Calculated properties

When a near-interface oxygen vacancy at SiO$_2$/4H-SiC(1$\bar{1}$00) (interface 1, depth 1.3 Å into a-SiO$_2$, 2 silicon neighbors) is calculated with HISS (remark: one site in one model; shallow levels aren't counted; its rebonding leaves an atom further out short of a bond), the equilibrium charge state for E$_F$ = E$_{VBM}$ of 4H-SiC is 2 e and the stable defect charge in the n-type limit (E$_F$ = E$_{CBM}$) of 4H-SiC is 0.00 e.